diffusion of Ni along the Rh(111)–β-Si<sub>3</sub>N<sub>4</sub>(0001) coincidence boundary, matched at 25:3 surface cells, rotated by 30°, Si3N4 strained by 2% and 2% by RPBE (remark: the same calculation in r2SCAN missed its lab check; an idealized interface) -> energy of the substitutional Ni above the most stable state of Ni there 0.00 eV, energy of the pair of substitutional Ni and a vacancy on Rh sites above the most stable state of Ni there 0.71 eV, energy of the Ni interstitial or interstitialcy above the most stable state of Ni there 0.79 eV